Calculations on Ag2ZnBr2Cl2 (F-43m) with DFT-r2SCAN yield a mass density of 4.91 g cm⁻³, an energy relative to competing phases of 41 meV/atom and an E_coh per atom of 2.58 eV/atom.